Computed values

[r²SCAN] Li-Ir compound Li2Ir (P-3m1, trigonal): volume = 14.5 Å³/atom